## fully H-covered Si(110) (one terminal H per top Si), Xe atom (no bond to the surface) of reacted XeF2 (split into Xe (with no bond to the surface) and 2 × F (on Si)), areal coverage of 0.80 per square nanometer
PBEsol ΔSCF on r2SCAN+rVV10 geometries results
remark: not checked against measurements; other products may be lower
Xe 3d5/2 chemical shift referenced to the xenon atom bonded to 2 F in the free XeF2 molecule: -4.44 eV

## H_fcc/Ru(0001) at θ_H = 1, Xe atom (no bond to the surface) of reacted XeF2 (split into Xe (with no bond to the surface), F (on Ru) and HF (with H from the slab, with no bond to the surface)), areal coverage of 0.99 per square nanometer
PBEsol ΔSCF on r2SCAN+rVV10 geometries results
remark: not checked against measurements; other products may be lower
ΔEB(Xe 3d5/2) relative to Xe bound to 2 F in XeF2(g), with the adsorbate-free work function φ added to the Fermi-referenced EB: -4.81 eV

## amorphous Si3N4 with 4.3 NH2 and 4.3 NH per nm², Xe atom (no bond to the surface) of reacted XeF2 (split into Xe (with no bond to the surface) and 2 × F (on Si)), coverage 0.86 per nm²
HSE06 ΔSCF on r2SCAN+rVV10 geometries results
remark: not checked against measurements; one small patch, and a learned potential made the glass; the surface is metastable, as it has a lower form; other products may be lower
Xe 3d5/2 chemical shift referenced to the xenon atom bonded to 2 F in the free XeF2 molecule: -4.75 eV

## clean C54-TiSi2(001), Xe atom (bonded to Ti of the surface) of reacted XeF2 (split into Xe (on Ti) and 2 × F (on Ti)), areal coverage of 0.64 per square nanometer
RPBE ΔSCF on r2SCAN+rVV10 geometries results
remark: not checked against measurements; the thin slab distorts; the surface is metastable, as it has a lower form; other products may be lower
ΔEB(Xe 3d5/2) relative to Xe bound to 2 F in XeF2(g), with the adsorbate-free work function φ added to the Fermi-referenced EB: -4.74 eV